Computed values

r2SCAN meta-GGA run on trigonal Hg₄Sn₂S₅Te in P3m1, trigonal, at p = 2 GPa finished: density of states within about 0.4 eV of the Fermi energy = 0.230 states/eV per atom
LDA (VWN) run on orthorhombic Ru₂CuNi in Pmmm, orthorhombic, (001)-plane biaxial strain: -1.5% finished: density of states within about 0.2 eV of the Fermi energy = 1.124 states/eV per atom, average Fermi velocity = 3.391 10⁵ m/s
DFT (PBEsol) run on trigonal Cu₃Se₂Te in P3m1, trigonal finished: density of states within about 0.4 eV of the Fermi energy = 0.345 states/eV per atom
DFT-LDA run on W3MoS2Se6 in Pm, +3% uniaxial strain along [010] finished: strain energy Es = 9.949 meV/atom, uniaxial stress (tension positive) = 5.313 GPa
DFT (PBEsol) run on monoclinic InGa₃Al₂N₆ in Cm, monoclinic, (010)-plane biaxial strain: +1.5% finished: strain energy Es = 5.767 meV/atom, mean in-plane stress (negative in compression) = 5.369 GPa
MACE-MPA-0 (machine-learned potential) run on tetragonal GeBiInTe₄ in I-4m2, tetragonal finished: atomic volume = 32 Å^3/atom
DFT (PBE) run on orthorhombic Rb₂PbO₃ in Cmcm, orthorhombic (remark: doubtful: it includes the strain energy of another functional's geometry) finished: ΔHf = -1.2 eV/atom
MACE-MPA-0 (machine-learned potential) run on MgCdZn2O4 in P3m1, +0.75% biaxial strain in the (0001) plane finished: atomic volume = 13 Å^3/atom
DFT (PBE) run on trigonal NaAgCl₂ in P3m1, trigonal (remark: doubtful) finished: harmonic mean of the directional hole effective masses = 1.554 mₑ
DFT (PBEsol) run on monoclinic CdZn₃S₄ in Pm, monoclinic, -2.4% biaxial (100) strain at constant perpendicular cell length finished: total (electronic + ionic) dielectric constant = 9
DFT (PBE) run on KGaSSe, sheet (remark: doubtful) finished: work function Φ = 7.2 eV
DFT (PBE) run on Cu5Hg in P3m1 finished: atomic volume = 14 Å^3/atom
MACE-MPA-0 (machine-learned potential) run on trigonal Al₂InGa₃Sb₆ in P31m, trigonal, +2.4% biaxial (0001) strain at constant perpendicular cell length finished: strain energy Es = 12.34 meV/atom, mean in-plane stress (negative in compression) = 2.532 GPa
DFT (PBE) run on Nb2Mo2S5Se3, sheet finished: density of states within about 0.2 eV of the Fermi energy = 0.568 states/eV per atom
EAM (force field) run on orthorhombic FePtNi₆ in Pmm2, orthorhombic, (001)-plane biaxial strain: +1% finished: atomic volume = 11 Å^3/atom
r2SCAN meta-GGA run on tetragonal BaZrO₂Se in P4/mmm, tetragonal, at p = 2.5 GPa (remark: without LO-TO splitting) finished: maximum zone-center phonon frequency (no LO-TO splitting) = 346 cm⁻¹
HSE06@PBE run on orthorhombic SrPbHf₂O₆ in Amm2, orthorhombic finished: computed energy gap = 4.6 eV
WC run on trigonal Si₃C in P3m1, trigonal, (0001)-plane biaxial strain: +2.4% finished: density of states within about 0.4 eV of the Fermi energy = 0.153 states/eV per atom
DFT (PBE) run on Mo2P3F3 in Cmmm, at 6 GPa finished: atomic volume = 20 Å^3/atom
HSEsol run on tetragonal K₂CdSiSe₄ in I-4, tetragonal, +0.5% [110] uniaxial strain finished: computed energy gap = 2.8 eV
DFT (PBE) run on tetragonal TmFe₄P₂ in P4₂/mnm, tetragonal finished: unit cell dimension a = 6.981 Å, c-axis length = 3.593 Å
DFT (PBE) run on monoclinic H₂YGaO₄ in Pm, monoclinic, (001)-plane biaxial strain: -2% finished: longest H bond length in the first coordination shell = 1.025 Å, out-of-plane strain ε⊥ for the (001) orientation = 1.739 %
DFT (PBE) run on tetragonal Fe₂IrPd in P4/mmm, tetragonal finished: unit cell dimension a = 2.752 Å, c-axis length = 7.169 Å, volumetric mass density = 12.55 g/cc, mean nearest-neighbor separation = 2.624 Å, minimum distance from Pd to its nearest neighbors = 2.691 Å, longest Pd bond length in the first coordination shell = 2.752 Å
PET-MAD-S 1.6 (machine-learned potential) run on rhombohedral CoPdSi₄ in R-3m, rhombohedral finished: atomic volume = 14 Å^3/atom